First-principles data

rev-vdW-DF2 gives monoclinic TiSnSe2Te2 (space group Pm) a N(E) within ~0.4 eV of E_F of 0.508 states/eV per atom.
PBEsol predicts that the (11-20) WC-type molybdenum mononitride surface (space group P-6m2) (5.7 Å thick) has a work function φ of 4.49 eV. In the lab, MoN (phase not stated) shows a work function of 5.33 eV (capacitor top electrode material).
WC predicts that Sn-site In (InSn) in full-Heusler Ni2MnSn (x_In = 25%) has a N(E) within ~0.4 eV of E_F of 0.663 states/eV per atom, a spin polarization near the Fermi level of -29.36 %, a total magnetic moment per cell of 16.02 μB and a largest local magnetic moment (spin contribution) of 3.446 μB.
PBE gives the (11-20) trigonal PdNiGe surface (space group P3m1) (4.1 Å thick) a work function φ of 4.55 eV.
PBEsol predicts that WSn3O8 (space group Pmmm) has a N(E) within ~0.4 eV of E_F of 0.322 states/eV per atom.
PBE predicts that the (11-20) NiAs-type chromium monotelluride surface (6.0 Å thick) has a N(E) within ~0.4 eV of E_F of 0.515 states/eV per atom, a spin polarization near the Fermi level of 45.39 % and a largest local magnetic moment (spin contribution) of 4.283 μB.
HSEsol gives a neutral In vacancy (VIn) (site 4 of 5) in monoclinic ordered InP0.2As0.8 (space group Cm) (30 atoms per supercell) (remark: doubtful) a total magnetic moment per cell of 0.000 μB and a largest local magnetic moment (spin contribution) of 0.002 μB.
PBE+D3(BJ) gives monoclinic TiPtSTe3 (space group Pm) a N(E) within ~0.4 eV of E_F of 0.282 states/eV per atom.